Calculated properties

Compound  Case  Theory  Remark  Result
free-standing (110) slab of nonpolar orthorhombic (Pbcn) HfO2 with 4 cation layers  reference cell for hkl: 4.9 × 5.7 × 5.2 Å, adsorbate loading per face: 3 H2O per 39 Å²  r2SCAN+rVV10  not checked against measurements; some molecules are loosely bound and turn easily; sensitive to the arrangement of H; the k-mesh can miss a band edge  ionisation energy (mean of both faces) 7.46 eV; electron affinity (mean of both faces) 1.94 eV; theoretical band gap (counting any surface states) 5.52 eV
freestanding (100)-oriented film of rocksalt MgO (Fm-3m, 4 cation layers thick)  unpassivated  one-shot HSE06 on r2SCAN+rVV10 orbitals and geometries  this method missed its lab check; the k-mesh can miss a band edge  ionisation energy (from the bulk band edge, mean of both faces) 6.24 eV
freestanding (210)-oriented antipolar Pbca ZrO2 thin film with a thickness of 3 cation layers  orientation given in the axes of a 10.1 × 5.3 × 5.1 Å cell, both faces clean  r2SCAN+rVV10  the same calculation in HSE06 missed its lab check; it may have no barrier to the lower form; only metastable; the k-mesh can miss a band edge  ionisation energy (from the bulk band edge, face with the higher vacuum level) 6.26 eV; ionisation energy (from the bulk band edge, face with the lower vacuum level) 6.01 eV
a free-standing (001) film of 2 cation layers cut from monoclinic (P21/c) Hf0.5Zr0.5O2  Hf and Zr in alternate planes, with 2 H2O taken up on each face per 27 Å² cell  one-shot HSE06 on r2SCAN+rVV10 orbitals and geometries  this method missed its lab check; sensitive to the arrangement of H; the k-mesh can miss a band edge  ionisation energy (from the bulk band edge, face with the higher vacuum level) 7.18 eV; ionisation energy (from the bulk band edge, face with the lower vacuum level) 6.94 eV
free-standing wz-ZnO(11-20) (bulk space group P6_3mc, thickness of 10 cation layers)  added O coverage of 1 per 29 Å² on each face, bound as peroxide  one-shot HSE06 on r2SCAN+rVV10 orbitals and geometries  this method missed its lab check; the k-mesh can miss a band edge  ionisation energy (from the bulk band edge, mean of both faces) 7.75 eV
a free-standing (100) film of 6 cation layers cut from brookite (Pbca) TiO2  indexed on a 9.2 × 5.4 × 5.1 Å cell, in-plane lattice relaxed, with areas as cut, bare  HSE06 on r2SCAN+rVV10 geometries  not checked against measurements; the k-mesh can miss a band edge  ionisation energy (mean of both faces) 8.89 eV; electron affinity (mean of both faces) 5.00 eV; theoretical band gap (counting any surface states) 3.89 eV
freestanding corundum-type Al2O3 (α phase, R-3c) nanosheet with (11-20) faces and a thickness of 6 cation layers  indexing cell: 4.8 × 4.8 × 13.0 Å, surface substitution: O → 2 F, count on each face: 1 per 36 Å² cell  r2SCAN+rVV10  the same calculation in HSE06 missed its lab check; the k-mesh can miss a band edge  ionisation energy (from the bulk band edge, mean of both faces) 8.60 eV
free-standing wz-GaN(10-10) (bulk space group P6_3mc, thickness of 6 cation layers)  2×1 lateral supercell (A = 33 Å²), top and bottom surfaces each carrying 3 HF  one-shot HSE06 on r2SCAN+rVV10 orbitals and geometries  this method missed its lab check; some molecules are loosely bound and turn easily; sensitive to the arrangement of H; the k-mesh can miss a band edge  ionisation energy (from the bulk band edge, mean of both faces) 8.71 eV
free-standing fluorite (Fm-3m) CeO2(111) slab with 5 cation layers  surface loading of 1 NH3 for every 51 Å² of each face  one-shot HSE06 on r2SCAN+rVV10 orbitals and geometries  this method missed its lab check; sensitive to the arrangement of H; the k-mesh can miss a band edge  ionisation energy (from the bulk band edge, mean of both faces) 5.99 eV
unsupported 6-cation-layer slab model of the rutile (P42/mnm) SnO2 (101) surface  in-plane cell optimized, areas taken as A_0 (as cut), no surface passivation  r2SCAN+rVV10  the same calculation in HSE06 missed its lab check; the k-mesh can miss a band edge  ionisation energy (from the bulk band edge, mean of both faces) 7.81 eV
a free-standing (-111) film of 6 cation layers cut from monoclinic (P21/c) ZrO2  bare, doped with 1 Ti for Zr per 44 Å² cell, dopants in the middle layers  r2SCAN+rVV10  not checked against measurements; the k-mesh can miss a band edge  ionisation energy (face with the higher vacuum level) 6.85 eV; ionisation energy (face with the lower vacuum level) 6.77 eV; electron affinity (face with the higher vacuum level) 3.73 eV; electron affinity (face with the lower vacuum level) 3.66 eV; theoretical band gap (counting any surface states) 3.11 eV
m-HfO2 (-111) slab in vacuum (P21/c, 6 cation layers)  clean surfaces, 2 Gd substituting for Hf and 1 O vacancy per 44 Å² cell, dopants in the subsurface (second) cation layer  r2SCAN+rVV10  not checked against measurements; the k-mesh can miss a band edge; 4f levels left out  ionisation energy (face near the dopants) 6.34 eV; ionisation energy (far face) 6.35 eV; electron affinity (face near the dopants) 2.55 eV; electron affinity (far face) 2.56 eV; theoretical band gap (counting any surface states) 3.78 eV